DFT results

[hybrid DFT (HSE06)] CoBO3 (R-3c): calculated Eg (direct) = 3.36 eV, crystal density = 5.05 g/cm^3, energy relative to competing phases = 96 meV/atom
[hybrid DFT (HSE06)] CuB4As3S2 (I-4m2): calculated Eg (direct) = 1.18 eV
[Boltzmann equation in r²SCAN+rVV10] ordered KAl2Ge0.5Si0.5As (P3m1, no. 156), temperature: 300: r2SCAN BTE lattice thermal conductivity at room temperature, averaged over x, y and z = 6.00 W/(m·K), κ_lat along the lowest-conductivity axis (T = 300 K, r2SCAN+rVV10) = 1.93 W/(m·K), lattice thermal conductivity anisotropy κ_max/κ_min at room temperature (dispersion-corrected r2SCAN) = 4.2, r2SCAN+vdW average phonon linewidth-to-frequency ratio at room temperature = 1.2 %, r2SCAN BTE coherent share of κ_lat at room temperature = 2.11 %
[Boltzmann equation in PET-MAD, on a structure that the potential relaxed and DFT didn't] Sr2Mg10Si3As4 (P-3m1), temperature: 300: average phonon thermal conductivity at room temperature from Boltzmann transport with an ML potential = 4.55 W/(m·K), lattice thermal conductivity along the most conductive direction at room temperature from the Boltzmann transport equation with a machine-learned potential = 5.33 W/(m·K), LTC in the most thermally resistive direction at room temperature from the phonon Boltzmann equation with MLIP force constants = 2.99 W/(m·K), ratio of κL along the most conductive direction to that along the least conductive at room temperature (Boltzmann transport, ML interatomic potential) = 1.78, directionally averaged lattice thermal conductivity κL of the isotopically pure crystal at room temperature from the phonon BTE with an ML potential = 4.69 W/(m·K), MLIP-predicted mean relative line width of the phonon modes at room temperature from the Peierls-Boltzmann equation = 1.28 %
[DFT (r2SCAN)] Be6Cu7 (P4/m, no. 83): average volume per atom = 9.7 Å^3/atom
[Boltzmann equation in the hybrid HSE06, with Os's mass set to 300] OsSiS (Pmn21), temperature: 300, mass of: Os, mass: 300.0: orientationally averaged κph at room temperature from the BTE with HSE06 force constants and an artificial mass for one element = 39.45 W/(m·K), lattice thermal conductivity along the most conductive direction at room temperature from the Boltzmann transport equation (HSE06, atomic mass of one element changed) = 46.06 W/(m·K), lattice thermal conductivity along the least conductive direction at room temperature (BTE, HSE06, atomic mass of one element changed) = 35.49 W/(m·K), κL,max/κL,min at room temperature (HSE06 phonon BTE, mass of one element altered) = 1.30, average isotopically pure lattice thermal conductivity at room temperature (BTE, HSE06, atomic mass of one element changed) = 41.21 W/(m·K), phonon ⟨Γ/ω⟩ at room temperature (HSE06, BTE, modified mass for one element) = 0.45 %
[DFT (r2SCAN)] (001)-oriented WTa surface (P4/nmm, no. 129): surface energy σ = 3.45 J/m^2
[DFT (r2SCAN)] Mn2SbTe (P-6m2, no. 187): crystal density = 6.37 g/cm^3, energy relative to competing phases = 108 meV/atom, atomisation energy per atom = 3.13 eV atom⁻¹, total DOS at the Fermi energy = 0.32 per eV per atom
[Eliashberg theory (on r²SCAN's linear response, with PBEsol's spin-orbit correction)] L10 HgZr (P4/mmm, no. 123), spin-orbit: if heavy: isotropic Eliashberg Tc (r2SCAN, SOC-corrected where applicable) = 0.6 K, anisotropic Eliashberg Tc (r2SCAN, with any spin-orbit correction) = 0.7 K, r2SCAN electron-phonon coupling constant λ including any spin-orbit correction = 0.49, ω_log (r2SCAN, with any SOC correction) = 9.7 meV, γ (r2SCAN, with SOC correction if any) = 5.86 mJ/(mol K²), clean-limit London penetration depth (r2SCAN, with any spin-orbit correction) = 46 nm
[TASK] AlIn4Li2As3Se4 (Cmc21, no. 36): calculated band gap = 1.37 eV
[hybrid DFT (HSE06)] Ti11Cu4S24 (P-1, no. 2), spin-paired calculation: average volume per atom = 19.3 Å^3/atom
[DFT (r2SCAN)] WTaHfGe (Cmcm, no. 63): average volume per atom = 17.5 Å^3/atom
[r²SCANh] Ge2TeSe (R3m): calculated band gap = 0.84 eV
[DFT (r2SCAN)] LiCl (P63mc): crystal density = 1.72 g/cm^3, energy relative to competing phases = -2016 meV/atom, atomisation energy per atom = 3.51 eV atom⁻¹ [observed: LiCl (Fm-3m): density 2.07 g/cm³ (theoretical density), cohesive energy 3.582 eV per atom]
[DFT-PBEsol] InReTi2Sc2 (P4/mmm, no. 123): K0 = 103 GPa
[DFT (r2SCAN)] SnHfThO6 (Pna21, no. 33): modulus of rigidity = 81 GPa, Young's modulus E = 212 GPa